## Mg4Rh5Zn [P4/mmm]
MS-PBEl results
DOS within ~0.2 eV of EF: 0.530 states/eV per atom

## Ti2WSi2, slab cut parallel to the (101) plane, film thickness ~11 Å, plane indexed on the ordered lattice, Nb replacing the outermost Ti atoms
HSE06 results
DOS within ~0.2 eV of EF: 0.310 states/eV per atom

## Sc3Se [I-4], (100) slab, film thickness 11.0 Å
PBEsol results
DOS within ~0.2 eV of EF: 1.364 states/eV per atom

## CoPt2Ni, slab cut parallel to the (100) plane, t_film ≈ 9 Å, surface ∥ parent {110}_tet, Pd replacing the outermost Pt
HSE06 results
DOS within ~0.2 eV of EF: 0.245 states/eV per atom
spin polarization around the Fermi energy: -18.95 %
largest local magnetic moment (spin contribution): 2.527 μ_B

## Hf2AgZn2 [P4/mbm], (100) slab, film thickness 10.0 Å
optB88-vdW results
DOS within ~0.2 eV of EF: 0.880 states/eV per atom

## IrNi3 [P4/mmm], (110) slab, film thickness 5.5 Å
LDA results
DOS within ~0.2 eV of EF: 1.867 states/eV per atom
spin polarization around the Fermi energy: -25.49 %
largest local magnetic moment (spin contribution): 0.599 μ_B

## Ru3Co3Ni2Al4 [P2/m], (100) slab, film thickness 18.2 Å
PBEsol results
DOS within ~0.2 eV of EF: 0.960 states/eV per atom
spin polarization around the Fermi energy: -4.88 %
largest local magnetic moment (spin contribution): 1.000 μ_B

## HfTa2Al2 [P4/mbm], (100) slab, film thickness 10.7 Å
HISS results
DOS within ~0.2 eV of EF: 0.523 states/eV per atom

## Ta2AgF12 [P-1], 2D form, thickness of 2 layers
rVV10 results
DOS within ~0.2 eV of EF: 0.376 states/eV per atom

## Ti2CoIn [C2/m], (100) slab, film thickness 18.5 Å
LDA results
DOS within ~0.2 eV of EF: 0.881 states/eV per atom

## CaRhSn2 [Cmcm], (001) surface, 11.2 Å film
r2SCAN+SOC results
DOS within ~0.2 eV of EF: 0.467 states/eV per atom

## LaPdCd [P-62m]
HSE06 results
DOS within ~0.2 eV of EF: 0.567 states/eV per atom